Calculated properties

the gas-phase dissociation HiPr-amd⁺ → (CH3)2CHNC(CH3)NH + iPr⁺ (parent molecule: N,N'-diisopropylacetamidine) was studied in ωB97M-V//ωB97X-D3(BJ) (remark: not checked against measurements), where its ΔE_diss(0 K) equals 3.03 eV.

the elementary step cyclo[C(C(CH2)(CH3))CHCHC(CH3)(O)CHCH]* -> cyclo[C(C(CH)(CH3))CHCHC(CH3)(O)CHCH]* + H* on the Ru(10-11) surface was studied in r2SCAN+rVV10//rev-vdW-DF2 (remark: not checked against measurements), where its reaction energy E_rxn, non-interacting separate adsorbates equals -0.26 eV.

A Ge substitutional (Ge_Si) in diamond cubic Si (Fd-3m) (charge state q = 0) was studied in r2SCAN + T-matrix and Boltzmann transport (remark: this method missed its lab check), where its n_defect for a 10% reduction in κL at 300 K equals 1e+19 cm^-3 and its n_defect for a 50% reduction in κL at 300 K equals 2e+20 cm^-3.

The reaction C2H3O2* + H2O → AcOH + OH* at a full inhibitor layer of acetic acid (bound by AcOH + OH* → C2H3O2* + H2O; 0.7 per nm²) on methylated amorphous SiO2 (a model of SiOCH), with 2.8 Si-CH3 and 1.4 OH per nm² (1.45 nm² cell) was studied in optB88-vdW//r2SCAN+rVV10 (remark: r2SCAN+rVV10 missed its lab check on layers' densities and losses; one patch of a glass that a learned potential made; the slab may have a lower form), where its surface reaction barrier starting from the adsorbed state equals 0.51 eV, its ΔE‡ relative to the separated reactants equals -0.02 eV, its energy of the adsorbed products relative to the separated reactants equals -0.52 eV, its ΔE_rxn (separated reactants → separated products) equals 0.04 eV and its ΔE_des (gaseous product) equals 0.55 eV.

Mo(C6H6)2(g) + 3 (CH3)3CNH2(g) → Mo(s) + 3 CH3CN(g) + 9 C2H4(g) was studied in optB88-vdW//rev-vdW-DF2 (remark: this method missed its lab check, putting depositions too far uphill), where its electronic energy change of the reaction, ΔE equals 8.78 eV, its reaction free energy ΔG(T = 200 °C, pi = 1 bar for each gas) equals 1.25 eV, its reaction free energy ΔG(T = 300 °C, pi = 1 bar for each gas) equals -0.14 eV and its reaction free energy ΔG(T = 400 °C, pi = 1 bar for each gas) equals -1.51 eV.

the aqueous reaction NH2OH + W(O)2(OH)(OW(O)2(OH)) → W(O)2(OH)(ONH2) + W(O)2(OH)2 (undissociated molecules at 1 mol/L in pure water, no explicit solvent) was studied in ωB97M-V/SMD//B3LYP-D4 (remark: checked against only a few measurements), where its ΔrG(25 °C) equals -18.0 kJ/mol and its electronic energy difference ΔEel (products minus reactants) equals -16.5 kJ/mol.

Within r2SCAN ΔSCF on r2SCAN+rVV10 geometries, a surface Al atom (bonded to 6 Al, and to Cl of the adsorbate; 0.3 Å above the adsorbate-free surface's top heavy atom) beside the adsorbed product of the step MoO2Cl2 → MoO2Cl* + Cl* on bare Al(111) (coverage 0.91 per nm²) (remark: its lab check passed, but had no case like this; not fully relaxed in its magnetic state; the product may have lower forms) is found to have an Al 2p3/2 BE (vs. EF, one-point calibration to experiment) of 73.07 eV, an aluminum 2p3/2 core-electron binding energy shift (ΔCEBE) from the same level in the substrate of 0.42 eV, an Al 2p3/2 XPS shift due to initial-state effects, measured from the substrate's own peak of 0.36 eV and a ΔBE_final(Al 2p3/2) vs. substrate peak of 0.06 eV.

the titanium–tungsten neutral-atom pair in isolation (lowest state found, referenced to the free atoms) was studied in scalar-relativistic CCSD(T) (remark: not checked against measurements; lacks spin-orbit coupling, which matters here), where its V(r = 1 Å) equals 125.1 eV, its V(r = 1.1 Å) equals 74.20 eV, its V(r = 1.2 Å) equals 43.21 eV, its V(r = 1.3 Å) equals 24.06 eV, its V(r = 1.4 Å) equals 12.40 eV and its V(r = 1.5 Å) equals 5.611 eV.

Within r2SCAN with semicore states, an O atom (bonded to 3 In and 1 Zn at 2.02 to 2.22 Å) in amorphous InGaZnO4 of low density (5.24 g/cm³) (defect-free, quenched sample 2) (remark: such values missed their lab check; a learned potential made the glass) is found to have an electric quadrupole coupling constant C_Q of the O-17 nucleus of 1.81 MHz.

the aqueous conversion of [Co(C3H2O4)2(H2O)2]²⁻ (octahedral, quartet, ligand bound by 4 carboxyl O) to [Co(C3H2O4)2(H2O)3]²⁻ (octahedral, quartet, ligand bound by 3 carboxyl O) (balanced by liquid water; ligand, in any protonation state: malonate) was studied in r2SCAN-D4/SMD//B3LYP-D4 with no outer waters (remark: not checked against measurements), where its change in standard Gibbs free energy at 25 °C equals 12.0 kJ/mol.

wurtzite AlN co-doped with Ca (12.5% of cation sites) and Sn (12.5% of cation sites) (cell and ions relaxed to zero stress, single Al36Ca6Sn6N48 SQS cell) was studied in r2SCAN+rVV10, where its effective coordination number of nitrogen equals 3.6 and its d_mean(N), bond length equals 1.929 Å.

Within rev-vdW-DF2//r2SCAN+rVV10, the reaction Cl(g) → Cl(surface) on Cl/β-Si3N4(10-10) (4.5 adatoms per nm² on the initially bare surface) (simulation cell with a 1.32 nm² cross-section parallel to the surface) (remark: not checked against measurements; a rebuilt layer, which a real surface needn't reach) is found to have a mean differential reaction energy over the range from zero to this coverage of -3.90 eV.